Simulation summary

1. fluorinated TiO2 anatase (101), 5.2 terminal and 5.2 bridging F atoms per nm², etch step *TiF2 + HCl(g) → *TiF2-Cl + H (on 1 O) (HCl splitting its H-Cl bond), 1.16 nm² cell: r2SCAN+rVV10 (remark: charges from the smooth valence density) net Bader charge on the O atom involved in the reaction at the transition state -1.26 e, net Bader charge on the Ti atom involved in the reaction at the transition state 2.36 e, net Bader charge on the Cl atom involved in the reaction at the transition state -0.49 e, net Bader charge on the H atom involved in the reaction at the transition state 0.54 e
2. SiH3Cl adsorbed on Si-terminated CoSi2(111) precovered with 2.7 Me-amd per nm², 1.49 nm² cell, Me-amd: N,N'-dimethylacetamidinate: optB88-vdW//rev-vdW-DF2 (remark: the same calculation in rev-vdW-DF2 missed its lab check on clean surfaces; the layer has a lower arrangement that the search missed) chemisorption or physisorption energy (negative if bound) -0.66 eV